First-principles data

Cu1 F3 Na1 in C2/c, no. 15 by r²SCAN → enthalpy of formation -2.30 eV per atom
Ca(O2)2 in C2/m by r2SCAN+rVV10 → enthalpy of formation -1.24 eV per atom
Cl10 Cs3 N1 W2 in I4/mmm, no. 139 by r2SCAN+U+rVV10 → enthalpy of formation -1.51 eV per atom
Hf1 K2 S3 in P63/mcm, no. 193 by r2SCAN+rVV10 → enthalpy of formation -1.71 eV per atom